crystal & system & functional & remark & result \\
\hline
the gas-phase oxidative addition Co(CH2CHCH2)(CO)2 + HCl → CoH(CH2CHCH2)Cl(CO)2 & - & transition-state theory with Eckart tunneling on CCSD(T)//ωB97X-D3(BJ) & the same calculation in ωB97M-V missed its lab check on rates; a large T1 diagnostic; may be far slower at low pressure; its basis overbinds saddles with such heavy atoms, so the barrier is probably too low & log10 of the high-pressure-limit rate constant (cm³ molecule⁻¹ s⁻¹) at 100 °C -16.4; log10 of the high-pressure-limit rate constant (cm³ molecule⁻¹ s⁻¹) at 200 °C -15.7; log10 of the high-pressure-limit rate constant (cm³ molecule⁻¹ s⁻¹) at 300 °C -15.2; log10 of the high-pressure-limit rate constant (cm³ molecule⁻¹ s⁻¹) at 400 °C -14.9 \\
exchange reaction HfCl$_{4}$(g) + Al(C$_{2}$H$_{5}$)$_{3}$(g) → Hf(C$_{2}$H$_{5}$)Cl$_{3}$(g) + Al(C$_{2}$H$_{5}$)$_{2}$Cl(g) & - & transition-state theory with Eckart tunneling on PW6B95-D3(BJ)//ωB97X-D3(BJ) & not checked against measurements; a lower saddle may exist; overstated, as the saddle lies below the reactants & log10 of the high-pressure-limit rate constant (cm³ molecule⁻¹ s⁻¹) at 100 °C -12.8; log10 of the high-pressure-limit rate constant (cm³ molecule⁻¹ s⁻¹) at 200 °C -13.4; log10 of the high-pressure-limit rate constant (cm³ molecule⁻¹ s⁻¹) at 300 °C -13.7; log10 of the high-pressure-limit rate constant (cm³ molecule⁻¹ s⁻¹) at 400 °C -13.8 \\
the gas-phase protolysis WOF4 + CH3OH → WO(CH3O)F3 + HF & - & transition-state theory with Eckart tunneling on PBE0-D3(BJ)//ωB97X-D3(BJ) & the same calculation in ωB97M-V missed its lab check on rates & log10 of the high-pressure-limit rate constant (cm³ molecule⁻¹ s⁻¹) at 100 °C -14.3; log10 of the high-pressure-limit rate constant (cm³ molecule⁻¹ s⁻¹) at 200 °C -14.2; log10 of the high-pressure-limit rate constant (cm³ molecule⁻¹ s⁻¹) at 300 °C -14.1; log10 of the high-pressure-limit rate constant (cm³ molecule⁻¹ s⁻¹) at 400 °C -14.1 \\
reaction of SiCl$_{4}$ with HI to form SiCl$_{3}$I and HCl in the gas phase & - & transition-state theory with Eckart tunneling on ωB97M-V//ωB97X-D3(BJ) & this method missed its lab check on rates & log10 of the high-pressure-limit rate constant (cm³ molecule⁻¹ s⁻¹) at 100 °C -39.0; log10 of the high-pressure-limit rate constant (cm³ molecule⁻¹ s⁻¹) at 200 °C -33.4; log10 of the high-pressure-limit rate constant (cm³ molecule⁻¹ s⁻¹) at 300 °C -29.8; log10 of the high-pressure-limit rate constant (cm³ molecule⁻¹ s⁻¹) at 400 °C -27.2 \\
exchange reaction HfCl$_{4}$(g) + SiH$_{2}$Cl$_{2}$(g) → HfHCl$_{3}$(g) + SiHCl$_{3}$(g) & - & transition-state theory with Eckart tunneling on PW6B95-D3(BJ)//ωB97X-D3(BJ) & not checked against measurements; a lower saddle may exist & log10 of the high-pressure-limit rate constant (cm³ molecule⁻¹ s⁻¹) at 100 °C -30.3; log10 of the high-pressure-limit rate constant (cm³ molecule⁻¹ s⁻¹) at 200 °C -27.1; log10 of the high-pressure-limit rate constant (cm³ molecule⁻¹ s⁻¹) at 300 °C -25.0; log10 of the high-pressure-limit rate constant (cm³ molecule⁻¹ s⁻¹) at 400 °C -23.5 \\
exchange reaction SiH(CH$_{3}$)$_{3}$(g) + Zn(C$_{2}$H$_{5}$)$_{2}$(g) → Si(CH$_{2}$CH$_{3}$)(CH$_{3}$)$_{3}$(g) + ZnH(C$_{2}$H$_{5}$)(g) & - & transition-state theory with Eckart tunneling on ωB97M-V//ωB97X-D3(BJ) & not checked against measurements & log10 of the high-pressure-limit rate constant (cm³ molecule⁻¹ s⁻¹) at 100 °C -35.6; log10 of the high-pressure-limit rate constant (cm³ molecule⁻¹ s⁻¹) at 200 °C -31.4; log10 of the high-pressure-limit rate constant (cm³ molecule⁻¹ s⁻¹) at 300 °C -28.6; log10 of the high-pressure-limit rate constant (cm³ molecule⁻¹ s⁻¹) at 400 °C -26.6 \\
ligand-exchange pathway from TiI₄ + BCl₃ to TiClI₃ + BCl₂I in the gas phase & - & transition-state theory with Eckart tunneling on PBE0-D3(BJ)//ωB97X-D3(BJ) & not checked against measurements & log10 of the high-pressure-limit rate constant (cm³ molecule⁻¹ s⁻¹) at 100 °C -21.1; log10 of the high-pressure-limit rate constant (cm³ molecule⁻¹ s⁻¹) at 200 °C -19.6; log10 of the high-pressure-limit rate constant (cm³ molecule⁻¹ s⁻¹) at 300 °C -18.6; log10 of the high-pressure-limit rate constant (cm³ molecule⁻¹ s⁻¹) at 400 °C -17.9 \\
exchange reaction NbF$_{5}$(g) + SiH$_{2}$Cl$_{2}$(g) → NbHF$_{4}$(g) + SiHCl$_{2}$F(g) & - & transition-state theory with Eckart tunneling on PW6B95-D3(BJ)//ωB97X-D3(BJ) & not checked against measurements & log10 of the high-pressure-limit rate constant (cm³ molecule⁻¹ s⁻¹) at 100 °C -23.2; log10 of the high-pressure-limit rate constant (cm³ molecule⁻¹ s⁻¹) at 200 °C -21.4; log10 of the high-pressure-limit rate constant (cm³ molecule⁻¹ s⁻¹) at 300 °C -20.3; log10 of the high-pressure-limit rate constant (cm³ molecule⁻¹ s⁻¹) at 400 °C -19.4 \\
the gas-phase oxidative addition Ru(CO)3 + CH4 → RuH(CH3)(CO)3 & - & transition-state theory with Eckart tunneling on PW6B95-D3(BJ)//ωB97X-D3(BJ) & the same calculation in ωB97M-V missed its lab check on rates; part of the path wasn't followed, so the barrier may be higher; overstated, as the saddle lies below the reactants; may be far slower at low pressure & log10 of the high-pressure-limit rate constant (cm³ molecule⁻¹ s⁻¹) at 100 °C -14.3; log10 of the high-pressure-limit rate constant (cm³ molecule⁻¹ s⁻¹) at 200 °C -14.1; log10 of the high-pressure-limit rate constant (cm³ molecule⁻¹ s⁻¹) at 300 °C -13.9; log10 of the high-pressure-limit rate constant (cm³ molecule⁻¹ s⁻¹) at 400 °C -13.7 \\
gas-phase reaction RuO4 + Si(OH)2(OSiH3)2 → RuO3(OSi(OH)(OSiH3)2)(OH) & second reactant: a molecular model of a geminal silanol; surface modeled: silica & transition-state theory with Eckart tunneling on PW6B95-D3(BJ)//ωB97X-D3(BJ) & not checked against measurements & log10 of the high-pressure-limit rate constant (cm³ molecule⁻¹ s⁻¹) at 100 °C -31.1; log10 of the high-pressure-limit rate constant (cm³ molecule⁻¹ s⁻¹) at 200 °C -27.8; log10 of the high-pressure-limit rate constant (cm³ molecule⁻¹ s⁻¹) at 300 °C -25.5; log10 of the high-pressure-limit rate constant (cm³ molecule⁻¹ s⁻¹) at 400 °C -24.0 \\
gas-phase ligand exchange Ni(CH2CHCH2)Cp + Al(CH3)3 → Ni(CH2CHCH2)(CH3) + Al(CH3)2Cp & - & transition-state theory with Eckart tunneling on ωB97M-V//ωB97X-D3(BJ) & not checked against measurements; in ωB97M-V at 300 °C it's limited by the products' separation, so only an upper bound & log10 of the high-pressure-limit rate constant (cm³ molecule⁻¹ s⁻¹) at 100 °C -27.0; log10 of the high-pressure-limit rate constant (cm³ molecule⁻¹ s⁻¹) at 200 °C -23.0; log10 of the high-pressure-limit rate constant (cm³ molecule⁻¹ s⁻¹) at 300 °C -20.4; log10 of the high-pressure-limit rate constant (cm³ molecule⁻¹ s⁻¹) at 400 °C -19.1 \\
the gas-phase oxygen transfer WO2Cl2 + CO → WOCl2 + CO2 & - & transition-state theory with Eckart tunneling on r2SCAN-D4//ωB97X-D3(BJ) & the same calculation in ωB97M-V missed its lab check on rates; needs a change of spin, so may be far slower; strong spin-orbit coupling is left out & log10(k$_{∞}$/cm³ molecule⁻¹ s⁻¹) at 100 °C on the singlet surface -25.6; log10(k$_{∞}$/cm³ molecule⁻¹ s⁻¹) at 200 °C on the singlet surface -22.5; log10(k$_{∞}$/cm³ molecule⁻¹ s⁻¹) at 300 °C on the singlet surface -20.8; log10(k$_{∞}$/cm³ molecule⁻¹ s⁻¹) at 400 °C on the singlet surface -19.7 \\
gas-phase reaction Ru(cyclo[CHCHCHCHN])(EtCp) + SiH(NH2)3 → RuH(cyclo[CHCHCHCHN]) + Si(NH2)3(cyclo[C(CH2CH3)CHCHCHCH]) & second reactant: a molecular model of a hydride on nitride; surface modeled: silicon nitride & transition-state theory with Eckart tunneling on ωB97M-V//ωB97X-D3(BJ) & not checked against measurements; in ωB97M-V at 300 °C it's limited by the products' separation, so only an upper bound; another of the model's groups binds in the highest saddle, which may lie too low & log10 of the high-pressure-limit rate constant (cm³ molecule⁻¹ s⁻¹) at 100 °C -56.6; log10 of the high-pressure-limit rate constant (cm³ molecule⁻¹ s⁻¹) at 200 °C -46.4; log10 of the high-pressure-limit rate constant (cm³ molecule⁻¹ s⁻¹) at 300 °C -39.7; log10 of the high-pressure-limit rate constant (cm³ molecule⁻¹ s⁻¹) at 400 °C -34.9 \\
gas-phase protolysis Ti(N(CH3)2)4 + CH3OH → Ti(N(CH3)2)3(CH3O) + HN(CH3)2 & - & transition-state theory with Eckart tunneling on PBE0-D3(BJ)//ωB97X-D3(BJ) & the same calculation in ωB97M-V missed its lab check on rates; overstated, as the saddle lies below the reactants & log10 of the high-pressure-limit rate constant (cm³ molecule⁻¹ s⁻¹) at 100 °C -14.7; log10 of the high-pressure-limit rate constant (cm³ molecule⁻¹ s⁻¹) at 200 °C -14.8; log10 of the high-pressure-limit rate constant (cm³ molecule⁻¹ s⁻¹) at 300 °C -14.7; log10 of the high-pressure-limit rate constant (cm³ molecule⁻¹ s⁻¹) at 400 °C -14.7 \\
homogeneous gas reaction SiH$_{2}$Cl$_{2}$ + CH$_{3}$ → SiH$_{2}$Cl + CH$_{3}$Cl (abstraction route) & - & transition-state theory with Eckart tunneling on r2SCAN-D4//ωB97X-D3(BJ) & - & log10 of the high-pressure-limit rate constant (cm³ molecule⁻¹ s⁻¹) at 100 °C -28.8; log10 of the high-pressure-limit rate constant (cm³ molecule⁻¹ s⁻¹) at 200 °C -25.2; log10 of the high-pressure-limit rate constant (cm³ molecule⁻¹ s⁻¹) at 300 °C -22.8; log10 of the high-pressure-limit rate constant (cm³ molecule⁻¹ s⁻¹) at 400 °C -21.1 \\
the gas-phase silylation WCl5 + SiH2Cl2 → W(SiHCl2)Cl4 + HCl & - & transition-state theory with Eckart tunneling on PBE0-D3(BJ)//ωB97X-D3(BJ) & not checked against measurements; strong spin-orbit coupling is left out & log10 of the high-pressure-limit rate constant (cm³ molecule⁻¹ s⁻¹) at 100 °C -29.6; log10 of the high-pressure-limit rate constant (cm³ molecule⁻¹ s⁻¹) at 200 °C -26.4; log10 of the high-pressure-limit rate constant (cm³ molecule⁻¹ s⁻¹) at 300 °C -24.3; log10 of the high-pressure-limit rate constant (cm³ molecule⁻¹ s⁻¹) at 400 °C -22.8 \\
RuO$_{4}$ + HCHO → RuO$_{2}$(HCOO)(OH) (addition, gas phase) & - & transition-state theory with Eckart tunneling on PW6B95-D3(BJ)//ωB97X-D3(BJ) & not checked against measurements; spin-contaminated; part of the path wasn't followed, so the barrier may be higher; may be far slower at low pressure & log10 of the high-pressure-limit rate constant (cm³ molecule⁻¹ s⁻¹) at 100 °C -17.8; log10 of the high-pressure-limit rate constant (cm³ molecule⁻¹ s⁻¹) at 200 °C -16.7; log10 of the high-pressure-limit rate constant (cm³ molecule⁻¹ s⁻¹) at 300 °C -15.9; log10 of the high-pressure-limit rate constant (cm³ molecule⁻¹ s⁻¹) at 400 °C -15.3 \\
reaction of WO$_{2}$Cl$_{2}$ with HCOOH to form WO$_{2}$(HCOO)Cl and HCl in the gas phase & - & transition-state theory with Eckart tunneling on ωB97M-V//ωB97X-D3(BJ) & this method missed its lab check on rates; a lower saddle may exist & log10 of the high-pressure-limit rate constant (cm³ molecule⁻¹ s⁻¹) at 100 °C -18.4; log10 of the high-pressure-limit rate constant (cm³ molecule⁻¹ s⁻¹) at 200 °C -17.5; log10 of the high-pressure-limit rate constant (cm³ molecule⁻¹ s⁻¹) at 300 °C -16.9; log10 of the high-pressure-limit rate constant (cm³ molecule⁻¹ s⁻¹) at 400 °C -16.4 \\
gas-phase protolysis Ru(C2H5)Cp(CO)2 + HI → RuCpI(CO)2 + C2H6 & - & transition-state theory with Eckart tunneling on PW6B95-D3(BJ)//ωB97X-D3(BJ) & the same calculation in ωB97M-V missed its lab check on rates & log10 of the high-pressure-limit rate constant (cm³ molecule⁻¹ s⁻¹) at 100 °C -22.1; log10 of the high-pressure-limit rate constant (cm³ molecule⁻¹ s⁻¹) at 200 °C -20.4; log10 of the high-pressure-limit rate constant (cm³ molecule⁻¹ s⁻¹) at 300 °C -19.3; log10 of the high-pressure-limit rate constant (cm³ molecule⁻¹ s⁻¹) at 400 °C -18.4 \\
the gas-phase silylation BCl3 + SiH2Cl2 → BCl2SiHCl2 + HCl & - & transition-state theory with Eckart tunneling on PW6B95-D3(BJ)//ωB97X-D3(BJ) & not checked against measurements & log10 of the high-pressure-limit rate constant (cm³ molecule⁻¹ s⁻¹) at 100 °C -39.4; log10 of the high-pressure-limit rate constant (cm³ molecule⁻¹ s⁻¹) at 200 °C -34.1; log10 of the high-pressure-limit rate constant (cm³ molecule⁻¹ s⁻¹) at 300 °C -30.6; log10 of the high-pressure-limit rate constant (cm³ molecule⁻¹ s⁻¹) at 400 °C -28.1 \\
the gas-phase reaction HfI4 + Si(OCH3)(OSiH3)3 → Hf(OSi(OSiH3)3)I3 + CH3I & second reactant: a molecular model of a methoxy group; surface modeled: silica & transition-state theory with Eckart tunneling on ωB97M-V//ωB97X-D3(BJ) & not checked against measurements; another of the model's groups binds in the highest saddle, which may lie too low & log10 of the high-pressure-limit rate constant (cm³ molecule⁻¹ s⁻¹) at 100 °C -33.5; log10 of the high-pressure-limit rate constant (cm³ molecule⁻¹ s⁻¹) at 200 °C -30.0; log10 of the high-pressure-limit rate constant (cm³ molecule⁻¹ s⁻¹) at 300 °C -27.6; log10 of the high-pressure-limit rate constant (cm³ molecule⁻¹ s⁻¹) at 400 °C -25.9 \\
gas-phase reaction MoO2Br2 + Si(OH)(CH3)(OSiH3)2 → MoO2(OSi(CH3)(OSiH3)2)Br + HBr & second reactant: a molecular model of a silanol beside a methyl; surface modeled: a low-k organosilicate & transition-state theory with Eckart tunneling on r2SCAN-D4//ωB97X-D3(BJ) & not checked against measurements & log10 of the high-pressure-limit rate constant (cm³ molecule⁻¹ s⁻¹) at 100 °C -20.1; log10 of the high-pressure-limit rate constant (cm³ molecule⁻¹ s⁻¹) at 200 °C -19.5; log10 of the high-pressure-limit rate constant (cm³ molecule⁻¹ s⁻¹) at 300 °C -19.1; log10 of the high-pressure-limit rate constant (cm³ molecule⁻¹ s⁻¹) at 400 °C -18.8 \\
the gas-phase ligand exchange Ni(CH2CHCH2)2 + AlCl3 → Ni(CH2CHCH2)Cl + Al(CH2CHCH2)Cl2 & - & transition-state theory with Eckart tunneling on r2SCAN-D4//ωB97X-D3(BJ) & not checked against measurements; in ωB97M-V at 300 °C it's limited by the products' separation, so only an upper bound; a lower saddle may exist; overstated, as the saddle lies below the reactants & log10 of the high-pressure-limit rate constant (cm³ molecule⁻¹ s⁻¹) at 100 °C -24.4; log10 of the high-pressure-limit rate constant (cm³ molecule⁻¹ s⁻¹) at 200 °C -20.7; log10 of the high-pressure-limit rate constant (cm³ molecule⁻¹ s⁻¹) at 300 °C -18.3; log10 of the high-pressure-limit rate constant (cm³ molecule⁻¹ s⁻¹) at 400 °C -16.7 \\
reaction of MoO$_{2}$F$_{2}$ with HI to form MoO$_{2}$FI and HF in the gas phase & - & transition-state theory with Eckart tunneling on CCSD(T)//ωB97X-D3(BJ) & the same calculation in ωB97M-V missed its lab check on rates; its basis overbinds saddles with such heavy atoms, so the barrier is probably too low & log10 of the high-pressure-limit rate constant (cm³ molecule⁻¹ s⁻¹) at 100 °C -19.2; log10 of the high-pressure-limit rate constant (cm³ molecule⁻¹ s⁻¹) at 200 °C -18.0; log10 of the high-pressure-limit rate constant (cm³ molecule⁻¹ s⁻¹) at 300 °C -17.1; log10 of the high-pressure-limit rate constant (cm³ molecule⁻¹ s⁻¹) at 400 °C -16.5 \\